Simulation summary

* amorphous InGaZnO4 quenched at 3 K/ps, Ga atom (with a share of the trapped electrons; neighbours O at 1.82, 1.91 and 1.92 Å; nearest metal Zn at 2.34 Å; 4.51 Å from the defect) at interstitial H (charge -1; as a hydroxyl; nearest metals Ga at 2.4 Å, Zn at 2.5 Å, Ga at 2.5 Å, Zn at 2.7 Å and Zn at 2.8 Å): HSE06 ΔSCF on r2SCAN geometries (remark: not checked against measurements; a learned potential made the glass; it may ionize in a larger cell; metals trap two of the electrons, and in HSE06 such forms are almost never as stable as charge +1; includes a lasting rearrangement of the glass; without the cell's charged background, about 0.2 eV higher per unit of positive charge) Ga 2p core-level binding energy shift relative to the Ga average in the defect-free film -1.18 eV
* monoclinic gallium oxide, Be atom occupying a Ga lattice site, charge -1, on the Ga site with 4 O at 1.84 to 1.87 Å, atom: Ga with 4 O at 1.83 to 1.87 Å, 2.9 Å from the defect: PBEsol ΔSCF on r2SCAN geometries (remark: such values missed their lab check, which had only other elements) Ga 2p XPS chemical shift vs. the equivalent site in the defect-free crystal -0.40 eV, Ga 2p binding energy minus its site-averaged value in the defect-free lattice -0.33 eV